DFT results

YAlGeO5 (Pbam, #55) / DD-r²SCANH with spin-orbit coupling / excess of the least direct gap over the band gap by DD-r2SCANH 0.00 eV